Simulation summary

Formula  Space group  Case  Theory  Remark  Ionization potential (IP) [eV]
Ba₂NH(0001)  No. 166  outermost layer half a layer of H, subsurface Ba, from the bulk band edges  DFT-HSE06  -  3.91
β-YF₃(001)  -  outermost layer 2 F, subsurface F, from the bulk band edges  DFT-r2SCAN  -  8.98
MgSb4Se7  P-3m1  (0001) surface, ending in Se over Sb and Se, from the bulk band edges  r2SCAN+rVV10  -  5.10
GeSb₂Te₄(010)  No. 55  outermost layer Te, subsurface Sb, from the bulk band edges  r2SCAN+rVV10  -  4.41
dittmarite-type KNiPO₄·H₂O(010)  -  outermost layer K, subsurface O, from the bulk band edges  DFT-HSE06  -  5.48
Mg₂SnGeP₄(001)  No. 82  outermost layer half a layer of P, subsurface MgSn, from the bulk band edges  DFT-HSE06  -  5.89
Cd₃BeTe₄(001)  No. 121  outermost layer half a layer of Cd, subsurface 2 Te, from the bulk band edges  r2SCAN+rVV10  -  5.19
Ag₃VSe₃S(0001)  No. 160  outermost layer V, subsurface 3 Se, from the bulk band edges  DFT-HSE06  -  4.93
Ca7NbSi2N9  P21/m  (010) surface, ending in half a plane of Ca over Ca, half a plane of Ca and 2 N, from the bulk band edges  DFT-r2SCAN  The ionisation energy lies outside the usual range, so it may be wrong  1.61
BaNiO₂(110)  No. 63  outermost layer Ba, subsurface O, from the bulk band edges  DFT-HSE06  -  2.92
SrNb2O3(PO4)2  R-3m  (0001) surface, ending in half a plane of Sr over O, from the bulk band edges  DFT-r2SCAN  -  5.64
RbPSe6  Pca21  (110) surface, ending in RbSe over 2 Se, from the bulk band edges  DFT-HSE06  -  5.69
AgZn₂InS₄(110)  No. 121  outermost layer AgInS₂, subsurface Zn₂S₂, from the bulk band edges  DFT-r2SCAN  -  5.92
NaAlI₄(011)  No. 62  outermost layer I, subsurface I and I, from the bulk band edges  r2SCAN+rVV10  -  6.55
Na₃YBr₆(10-1)  No. 14  outermost layer Br, subsurface Br, from the bulk band edges  DFT-HSE06  -  8.07
Sr₃Mg₂Cu₂P₄(0001)  No. 164  outermost layer Mg, subsurface P, from the bulk band edges  DFT-r2SCAN  -  2.61
Ca₃BN₃(210)  No. 123  outermost layer half a layer of Ca₂N, subsurface CaBN₂, from the bulk band edges  DFT-HSE06  -  2.51
BaSbSe2F  P-1  (001) surface, ending in Se over Sb2Se, from the bulk band edges  r2SCAN+rVV10  -  5.72
NaTb(SO4)2·H2O  P3121  (10-10) surface, ending in half a plane of H over half a plane of H, O (out of OH) and O, from the bulk band edges  DFT-r2SCAN  4f levels left out  7.26
tetragonal Mg₂CoH₅(100)  -  outermost layer 2 H, subsurface Mg₂CoH, from the bulk band edges  DFT-HSE06  -  4.29
YWN₃(11-1)  No. 15  outermost layer W, subsurface YN, from the bulk band edges  DFT-HSE06  -  3.91
SrAu₂P₄(001)  No. 70  outermost layer half a layer of Sr, subsurface AuP₂, from the bulk band edges  DFT-r2SCAN  -  2.68
2H-AgFeO₂(11-20)  No. 194  outermost layer AgFeO₂, subsurface AgFeO₂, from the bulk band edges  DFT-HSE06  -  5.85
Y₂Si₂O₇(103)  No. 11  outermost layer Si (out of SiO₂), subsurface half a layer of Y₂O₃, 2 O (out of SiO₂) and SiO₂, from the bulk band edges  DFT-HSE06  -  6.85
Bi3PS3  P21/m  (001) surface, ending in S over Bi2P, from the bulk band edges  r2SCAN+rVV10  -  4.60
SrTe₃O₈(110)  No. 84  outermost layer half a layer of Sr, subsurface O, from the bulk band edges  DFT-HSE06  -  5.69
Sr₂VO(PO₄)₂(10-1)  No. 9  outermost layer 2 O, subsurface 2 O and Sr₂VOP₂, from the bulk band edges  r2SCAN+U  -  5.74
BaMg₂F₆(100)  No. 123  outermost layer Mg₂F₄, subsurface BaF₂, from the bulk band edges  DFT-r2SCAN  -  8.37
RbTmS₂(10-11)  No. 166  outermost layer half a layer of Rb, subsurface S, from the bulk band edges  DFT-HSE06  4f levels left out  4.77
YCuHfS₄(011)  No. 74  outermost layer half a layer of Y, subsurface Cu, from the bulk band edges  DFT-HSE06  -  4.08
ordered Cd₀.₅Zn₀.₅Te(100)  No. 115  outermost layer ZnTe, subsurface CdTe, from the bulk band edges  r2SCAN+rVV10  -  5.44
cubic BAs(100)  -  outermost layer half a layer of As, subsurface B, from the bulk band edges  DFT-HSE06  -  5.31